First-principles data

* CuSc3SiS7 (P6_3), +3.38% [1-100]/[11-20] shear strain: r²SCAN mean distance to the nearest neighbour 2.248 Å, shortest distance from Cu to its first shell of neighbours 2.173 Å, longest distance from Cu to its first shell of neighbours 2.183 Å